When cubic Cs2RbYF6(210) surface [Fm-3m] (top layer F, then RbYF2, from the bulk band edges) is calculated with HSE06, the electron affinity χ is 0.23 eV.
When monoclinic Ca3Si8P14(010) surface [P2_1/c] (top layer Ca, then P, from the bulk band edges) is calculated with HSE06, the electron affinity χ is 2.72 eV.
We ran HSE06 on tetragonal PbSnTe2(100) surface [P4/mmm] (top layer a half-occupied layer of PbTe, then SnTe, from the bulk band edges) and found that its electron affinity χ is 3.63 eV.
We ran r²SCAN on triclinic ZnGa2TeS3(001) surface [P1] (top layer a half-occupied layer of Ga, then 2 S, from the bulk band edges) and found that its electron affinity χ is 4.40 eV.
When tetragonal Al2CS(001) surface [I-42d] (top layer a half-occupied layer of Al, then CS, from the bulk band edges) is calculated with r²SCAN, the electron affinity χ is 3.43 eV.
When monoclinic Cu2CdSiSe2S2(100) surface [C2] (top layer a half-occupied layer of Cu, then SeS, from the bulk band edges) is calculated with r²SCAN, the electron affinity χ is 3.82 eV.
We ran r²SCAN on the (100) surface of Ag2W2O7 [P-1] (ending in O over O and O, from the bulk band edges) and found that its electron affinity χ is 4.76 eV.
When the (40-1) surface of InCr5Se8 [Cm] (ending in Se over Cr, Se, 2 Se, Cr and In, from the bulk band edges) is calculated with HSE06, the electron affinity χ is 5.05 eV.
We ran r2SCAN+rVV10 on orthorhombic Cd(NH3)2B6O10N2H6(010) surface [Fdd2] (top layer H, then 2 H, N, H, H and N, from the bulk band edges) and found that its electron affinity χ is -1.12 eV.
We ran HSE06 on Sr2InIrO6 double perovskite(011) surface (top layer 2 In, then O, from the bulk band edges) and found that its electron affinity χ is 3.94 eV.
When orthorhombic Cd3TeSe2(001) surface [Fdd2] (top layer a half-occupied layer of Cd, then TeSe2, from the bulk band edges) is calculated with HSE06, the electron affinity χ is 4.30 eV.
We ran HSE06 on triclinic Ag2Te4O11(100) surface [P-1] (top layer O (out of AgTeO4), then a half-occupied layer of Ag2Te2, O, O, AgTeO3 (out of AgTeO4) and 3 O, from the bulk band edges) and found that its electron affinity χ is 4.13 eV.
We ran HSE06 on the (010) surface of Cs2PdBi2 [Cmcm] (ending in Cs over Cs and 2 Bi, from the bulk band edges) and found that its electron affinity χ is 1.64 eV.
When orthorhombic Bi3TaO7(110) surface [C222_1] (top layer a half-occupied layer of O, then Bi, Bi, a half-occupied layer of O and O, from the bulk band edges) is calculated with HSE06, the electron affinity χ is 2.17 eV.
When orthorhombic BaMn3(PO4)3(010) surface [Imma] (top layer a half-occupied layer of O, then a half-occupied layer of BaPO2, a half-occupied layer of O and MnO2, from the bulk band edges) is calculated with HSE06, the electron affinity χ is 5.50 eV.
When dittmarite-type NH4CoPO4·H2O(010) surface (top layer 2 H, then N, 2 H and O, from the bulk band edges) is calculated with HSE06, the electron affinity χ is -0.70 eV.